Computed values

When a (0001)-oriented surface of quartz (SiO2) [P3121, No. 152] (11.0 Å thick layer) is calculated with DFT (PBE), the surface energy σ is 2.22 J m⁻². Measurements on SiO2 (quartz, P3121) find a mean surface energy of 0.78 J/m² (powder).
We ran PET-MAD-S 1.6 (machine-learned potential) on a (001)-oriented surface of rock-salt ZrC [Fm-3m, No. 225] (9.4 Å thick layer) and found that its surface energy σ is 1.83 J m⁻². Experimentally, ZrC (Fm-3m) has a mean surface energy of 0.9 J/m².
We ran DFT (r2SCAN) on the (110) surface of ThGe2 [I41/amd] (5.7 Å film) and found that its surface energy σ is 0.81 J m⁻².
When a (010)-oriented surface of monoclinic GeSi2C2Sn [Cm, No. 8] (3.4 Å thick layer) is calculated with PET-OMAD-S (machine-learned potential), the surface energy σ is 1.00 J m⁻².
When a (11-20)-oriented surface of rhombohedral ScInN2 [R-3m, No. 166] (9.8 Å thick layer) is calculated with MACE-MPA-0 (machine-learned potential), the surface energy σ is 1.57 J m⁻².
When a (11-20)-oriented surface of CuPt-ordered Ga2AsSb (4.2 Å thick layer) is calculated with DFT (LDA) (remark: doubtful: it includes the strain energy of another functional's geometry), the surface energy σ is 0.56 J m⁻².
We ran DFT (LDA) on the (111) surface of Ni [Fm-3m] (9.9 Å film) and found that its surface energy σ is 2.49 J m⁻². Measurements on Ni (Fm-3m) find a mean surface energy of 1.73 J/m².
We ran DFT (LDA) on the (100) surface of In2Ga3N2As3 [Imm2] (3.9 Å film) (remark: doubtful: it includes the strain energy of another functional's geometry) and found that its surface energy σ is 0.62 J m⁻².
When a (100)-oriented surface of orthorhombic AlGaN2 [Pca21, No. 29] (13.7 Å thick layer) is calculated with PET-OMAD-S (machine-learned potential), the surface energy σ is 1.98 J m⁻².
We ran PET-OMat-S (machine-learned potential) on a (100)-oriented surface of orthorhombic B3NP2 [Imm2, No. 44] (4.5 Å thick layer) and found that its surface energy σ is 1.35 J m⁻².
We ran DFT (r2SCAN) on the (11-20) surface of CoFe [P-6m2] (8.7 Å film) (remark: doubtful: it includes the strain energy of another functional's geometry) and found that its surface energy σ is 1.56 J m⁻².
We ran PET-MAD-S 1.6 (machine-learned potential) on a (10-10)-oriented surface of rhombohedral Cs3RbBr2I2 [R-3m, No. 166] (7.4 Å thick layer) and found that its surface energy σ is 0.21 J m⁻².
We ran PET-OMAD-S (machine-learned potential) on the (010) surface of Zn2SSe [Cm] (9.7 Å film) and found that its surface energy σ is 0.44 J m⁻².
When the (110) surface of rock-salt TaC [Fm-3m] (4.7 Å film) is calculated with optB88-vdW (remark: doubtful: it includes the strain energy of another functional's geometry), the surface energy σ is 3.63 J m⁻². In experiments on TaC (phase not stated), the mean surface energy is 1.29 J/m² (1373 K).
When the (010) surface of Na2MnCl4 [Pbam] (6.0 Å film) is calculated with MACE-MPA-0 (machine-learned potential), the surface energy σ is 0.25 J m⁻².
We ran DFT (r2SCAN) on a (010)-oriented surface of orthorhombic ZrPtSi2 [Pmc21, No. 26] (6.9 Å thick layer) (remark: doubtful: it includes the strain energy of another functional's geometry) and found that its surface energy σ is 2.43 J m⁻².
When a (010)-oriented surface of monoclinic BiSbSTe2 [Cm, No. 8] (4.2 Å thick layer) is calculated with DFT (PBEsol), the surface energy σ is 0.26 J m⁻².
We ran DFT (PBEsol) on the (010) surface of InGa2Sb3 [Cm] (20.2 Å film) (remark: doubtful: it includes the strain energy of another functional's geometry) and found that its surface energy σ is 0.56 J m⁻².
When a (11-20)-oriented surface of rhombohedral PbSiC2 [R3m, No. 160] (8.5 Å thick layer) is calculated with PBEsol+D3(BJ) (remark: doubtful: it includes the strain energy of another functional's geometry), the surface energy σ is 1.78 J m⁻².
We ran MACE-MPA-0+D3(BJ) (machine-learned potential) on a (010)-oriented surface of monoclinic AlTaN2O [Cc, No. 9] (9.2 Å thick layer) and found that its surface energy σ is 1.61 J m⁻².
When the (001) surface of galena (PbS) [Fm-3m] (12.0 Å film) is calculated with DFT (PBEsol), the surface energy σ is 0.24 J m⁻².
When a (001)-oriented surface of cubic PtSnS [P213, No. 198] (6.1 Å thick layer) is calculated with DFT (PBE), the surface energy σ is 0.43 J m⁻².
When a (010)-oriented surface of orthorhombic CoPtGeSi [Pmc21, No. 26] (12.1 Å thick layer) is calculated with DFT (PBE) (remark: doubtful: it includes the strain energy of another functional's geometry), the surface energy σ is 1.66 J m⁻².
When a (11-20)-oriented surface of hexagonal MoWN2 [P-6m2, No. 187] (4.3 Å thick layer) is calculated with rev-vdW-DF2 (remark: doubtful: it includes the strain energy of another functional's geometry), the surface energy σ is 2.43 J m⁻².
We ran PET-OMat-S (machine-learned potential) on a (11-20)-oriented surface of hexagonal ZrMoN2 [P-6m2, No. 187] (5.9 Å thick layer) and found that its surface energy σ is 1.80 J m⁻².
We ran PET-OMat-S (machine-learned potential) on a (010)-oriented surface of monoclinic NiCuAl [Cm, No. 8] (4.1 Å thick layer) and found that its surface energy σ is 1.80 J m⁻².
When a (11-20)-oriented surface of trigonal In3NPSb [P3m1, No. 156] (4.0 Å thick layer) is calculated with DFT (PBEsol), the surface energy σ is 0.29 J m⁻².
When a (11-20)-oriented surface of rhombohedral PbSnSTe [R3m, No. 160] (8.8 Å thick layer) is calculated with PET-MAD-S 1.6 (machine-learned potential), the surface energy σ is 0.18 J m⁻².
We ran DFT (PBE) on a (001)-oriented surface of triclinic RuP4 (4.7 Å thick layer) and found that its surface energy σ is 1.34 J m⁻².
We ran EAM (force field) on the (100) surface of CoNiAl2 [I4/mmm] (8.1 Å film) and found that its surface energy σ is 2.37 J m⁻².
When a (100)-oriented surface of tetragonal BaSrTiHfO6 [I-4, No. 82] (5.7 Å thick layer) is calculated with MACE-MPA-0 (machine-learned potential), the surface energy σ is 0.82 J m⁻².
When a (010)-oriented surface of monoclinic ScTaO4 [C2/c, No. 15] (5.4 Å thick layer) is calculated with SevenNet-0 (machine-learned potential), the surface energy σ is 0.91 J m⁻².